formula & space group & method & result \\
\hline
C$_{8}$H$_{24}$F$_{6}$N$_{2}$Tc & R$\bar{3}$, no. 148 & r²SCAN+rVV10 shifted to the HSE06 gap & optical absorption edge at 1 μm⁻¹ (direct transitions only) 7.42 eV; theoretical E$_{onset}$ − E$_{g}$ 2.87 eV; optical absorption edge at 10 μm⁻¹ (direct transitions only) 7.57 eV; direct-transition absorption coefficient α(589 nm) 0.00 per μm; ideal solar cell efficiency for a 0.5 μm thick absorber with direct absorption only 0.0 % \\
Ni6CuZn3 & P21/m & r²SCAN & number of electrons in occupied 3d states per Ni atom 9.0; normalized first moment of the occupied Ni 3d projected density of states about E$_{F}$ -1.77 eV; number of electrons in occupied 3d states per Cu atom 9.8; normalized first moment of the occupied Cu 3d projected density of states about E$_{F}$ -3.04 eV; number of electrons in occupied 3d states per Zn atom 10; normalized first moment of the occupied Zn 3d projected density of states about E$_{F}$ -7.37 eV \\
Ca1 N6 Sc2 Zr3 & C2/m, no. 12 & r²SCAN & elastic modulus c$_{46}$ 3.0 GPa \\
thenardite (sodium sulphate) & Fddd, no. 70 & HSE06 & theoretical E$_{g}$ (direct) 7.13 eV; theoretical E$_{g}$^SOC 7.11 eV \\
Tl2Ac2NpS6 & C2/m & r²SCAN+rVV10 & EFG V$_{zz}$ (Tl) -5.33 ×10²¹ V/m²; EFG asymmetry (Tl) 0.08; EFG V$_{zz}$ (Ac) 20.0 ×10²¹ V/m²; EFG asymmetry (Ac) 0.16 \\
Mn1 S3 Sn1 & Pnma, no. 62 & r²SCAN+rVV10 & g(E$_{F}$) 0.19 per eV per atom \\
K2 Na3 Pb1 & R$\bar{3}$m, no. 166 & r²SCAN & EFG V$_{zz}$ (K) 1.29 ×10²¹ V/m²; EFG asymmetry (K) 0.00; magnitude of C$_{Q}$(K) 1.88 MHz; highest zero-field quadrupole resonance frequency of the K nuclei 0.941 MHz; EFG V$_{zz}$ (Na) -1.34 ×10²¹ V/m²; EFG asymmetry (Na) 0.19 \\
Ag1 As3 Ca2 Pd4 & P$\bar{4}$m2, no. 115 & r²SCAN & density 7.26 g cm⁻³ \\
As1 Rh2 Te3 Y6 & C2/m, no. 12 & r²SCAN+rVV10 & ε$_{2}$^inter(0.5 eV) 34; ε$_{2}$^inter(0.75 eV) 19; ε$_{2}$^inter(1 eV) 10; ε$_{2}$^inter(1.25 eV) 3.8; ε$_{2}$^inter(1.5 eV) 1.5; ε$_{2}$^inter(2 eV) 9.1 \\
P1 S4 Sr1 & P$\bar{1}$, no. 2 & HSE06 & theoretical electronic band gap 3.07 eV \\
Br6 Ga1 In1 Th1 & P$\bar{3}$1c, no. 163 & r²SCAN+rVV10 & n-type DOS effective mass 20 m0; effective DOS N$_{c}$ (T = 300 K) 2.3e+21 per cm³; energy distance from the lowest conduction band to the next 0.00 eV; effective mass of a hole (m*$_{h}$) 1.1 m0; effective hole mass for density of states calculations 1.2 m0; effective density of states for holes at T = 300 K 3.2e+19 per cm³ \\
FeNb2O6 & Pbcn & r²SCAN+U shifted to the HSE06 gap & theoretical E$_{onset}$ − E$_{g}$ 0.16 eV; optical absorption edge at 10 μm⁻¹ (direct transitions only) 2.71 eV; direct-transition absorption coefficient α(589 nm) 0.00 per μm; ideal solar cell efficiency for a 0.5 μm thick absorber with direct absorption only 11.3 % \\